Calculations on V_O defect in the interface region of a-Al2O3 on a-SiO2 (0.5 Å into the amorphous Al2O3 from interface 2, at a site bonded to 3 Al) with HISS (remark: one site in one model; a metastable level in HSE06; includes a wider rearrangement of the stack; not converged with the cell's size; a lower structure may be missing; the same calculation in HSE06 missed its lab check) yield a thermodynamic transition level ε(+2/+1) relative to the valence band maximum of amorphous Al2O3 of 4.57 eV.